[r2SCAN] magnesium cadmium zinc selenide (MgCdZnSe₃) (No. 44): static dielectric constant κ = 8.7